Relaxed structures from a DFT study of NO adsorbed on Si/Ti-terminated Ti5Si3(0001)

They can include metastable forms and reference structures, such as a clean host or a free molecule. Learned potentials proposed many of the starting structures, and made any amorphous part.

A slab (NOSi36Ti54, net moment 0.7 μB), relaxed in rev-vdW-DF2 with the first 48 atoms held:
92
Lattice="12.894 0 0 -6.447 11.1665 0 0 0 22.5" pbc="T T F"
Si 6.447 0.807 6
Si 2.525 1.458 6
Si 10.369 1.458 6
Ti 0 1.858 6
Ti 4.838 2.793 6
Ti 8.056 2.793 6
Si 0 4.529 6
Si 3.922 5.18 6
Si 8.972 5.18 6
Ti 6.447 5.58 6
Ti -1.609 6.515 6
Ti 1.609 6.515 6
Si 6.447 8.251 6
Si -2.525 8.902 6
Si 2.525 8.902 6
Ti 0 9.303 6
Ti -4.838 10.237 6
Ti 4.838 10.237 6
Ti 4.298 0 7.276
Ti 8.596 0 7.276
Ti -2.149 3.722 7.276
Ti 2.149 3.722 7.276
Ti -4.298 7.444 7.276
Ti 4.298 7.444 7.276
Ti 1.609 0.929 8.552
Ti 11.285 0.929 8.552
Ti 6.447 1.864 8.552
Si 3.922 2.264 8.552
Si 8.972 2.264 8.552
Si 0 2.915 8.552
Ti 4.838 4.651 8.552
Ti 8.056 4.651 8.552
Ti 0 5.586 8.552
Si -2.525 5.987 8.552
Si 2.525 5.987 8.552
Si 6.447 6.637 8.552
Ti -1.609 8.373 8.552
Ti 1.609 8.373 8.552
Ti 6.447 9.308 8.552
Si -3.922 9.709 8.552
Si 3.922 9.709 8.552
Si 0 10.36 8.552
Ti 4.298 0 9.829
Ti 8.596 0 9.829
Ti -2.149 3.722 9.829
Ti 2.149 3.722 9.829
Ti -4.298 7.444 9.829
Ti 4.298 7.444 9.829
Ti 8.032 2.806 11.023
Ti 6.446 5.553 11.023
Si 6.447 0.768 11.131
Si 10.32 1.483 11.143
Ti -0.007 1.833 11.079
Ti 4.893 2.825 11.059
Si -0.004 4.509 11.065
Si 3.888 5.2 11.133
Si 9.002 5.197 11.096
Ti -1.58 6.533 11.074
Ti 1.57 6.537 11.079
Si 6.444 8.197 11.143
Si -2.545 8.909 11.065
Si 2.543 8.913 11.068
Ti -0.001 9.259 11.08
Ti -4.863 10.244 11.077
Ti 4.867 10.254 11.089
Si 2.573 1.485 11.155
Ti -2.102 3.771 12.532
Ti 2.075 3.775 12.534
Ti -4.231 7.46 12.532
Ti 4.225 7.468 12.546
Ti -2.137 11.078 12.533
Ti 2.132 11.092 12.546
Si 3.762 2.172 13.396
Ti 1.51 0.871 13.458
Ti 11.314 0.907 13.493
Ti 6.398 1.984 13.532
Si 9.06 2.21 13.467
Ti 4.918 4.549 13.532
Ti 7.942 4.586 13.469
Ti -0.002 5.568 13.464
Si 6.444 6.741 13.466
Ti -1.625 8.379 13.464
Ti 1.625 8.381 13.467
Ti 6.444 9.345 13.493
Si -0.012 2.874 13.726
Si -2.492 6.005 13.701
Si 2.486 6.006 13.704
Si -3.962 9.719 13.723
Si 3.957 9.729 13.729
Si -0.002 10.314 13.707
N 6.623 3.823 14.544
O 5.52 3.186 15.037

A slab (NOSi36Ti54, net moment 0.3 μB), relaxed in rev-vdW-DF2 with the first 48 atoms held:
92
Lattice="12.894 0 0 -6.447 11.1665 0 0 0 22.5" pbc="T T F"
Si 6.447 0.807 6
Si 2.525 1.458 6
Si 10.369 1.458 6
Ti 0 1.858 6
Ti 4.838 2.793 6
Ti 8.056 2.793 6
Si 0 4.529 6
Si 3.922 5.18 6
Si 8.972 5.18 6
Ti 6.447 5.58 6
Ti -1.609 6.515 6
Ti 1.609 6.515 6
Si 6.447 8.251 6
Si -2.525 8.902 6
Si 2.525 8.902 6
Ti 0 9.303 6
Ti -4.838 10.237 6
Ti 4.838 10.237 6
Ti 4.298 0 7.276
Ti 8.596 0 7.276
Ti -2.149 3.722 7.276
Ti 2.149 3.722 7.276
Ti -4.298 7.444 7.276
Ti 4.298 7.444 7.276
Ti 1.609 0.929 8.552
Ti 11.285 0.929 8.552
Ti 6.447 1.864 8.552
Si 3.922 2.264 8.552
Si 8.972 2.264 8.552
Si 0 2.915 8.552
Ti 4.838 4.651 8.552
Ti 8.056 4.651 8.552
Ti 0 5.586 8.552
Si -2.525 5.987 8.552
Si 2.525 5.987 8.552
Si 6.447 6.637 8.552
Ti -1.609 8.373 8.552
Ti 1.609 8.373 8.552
Ti 6.447 9.308 8.552
Si -3.922 9.709 8.552
Si 3.922 9.709 8.552
Si 0 10.36 8.552
Ti 4.298 0 9.829
Ti 8.596 0 9.829
Ti -2.149 3.722 9.829
Ti 2.149 3.722 9.829
Ti -4.298 7.444 9.829
Ti 4.298 7.444 9.829
Ti 4.866 2.81 11.037
Ti 8.029 2.809 11.037
Ti 6.447 5.533 11.026
Si 2.57 1.486 11.137
Si 10.324 1.486 11.136
Ti 0 1.825 11.079
Si 0 4.504 11.075
Si 3.892 5.197 11.133
Si 9.001 5.197 11.132
Ti -1.58 6.529 11.084
Ti 1.579 6.529 11.083
Si 6.447 8.194 11.138
Si -2.541 8.909 11.063
Si 2.54 8.909 11.063
Ti 0 9.258 11.073
Ti -4.861 10.251 11.089
Ti 4.861 10.251 11.09
Si 6.447 0.761 11.153
Ti -2.099 3.766 12.537
Ti 2.098 3.765 12.537
Ti -4.228 7.485 12.533
Ti 4.229 7.486 12.533
Ti -2.163 11.082 12.527
Ti 2.163 11.082 12.528
Ti 1.582 0.918 13.493
Ti 11.311 0.919 13.494
Si 3.844 2.213 13.476
Si 9.05 2.213 13.476
Ti 4.94 4.603 13.538
Ti 7.953 4.602 13.538
Ti 0 5.564 13.477
Si 6.447 6.726 13.455
Ti -1.626 8.385 13.471
Ti 1.628 8.387 13.473
Ti 6.447 9.343 13.484
Ti 6.447 1.967 13.682
Si 0 2.875 13.712
Si -2.493 6.009 13.691
Si 2.494 6.008 13.689
Si -3.968 9.733 13.742
Si 3.968 9.734 13.743
Si 0 10.326 13.655
N 6.447 3.833 14.573
O 6.445 2.675 15.407
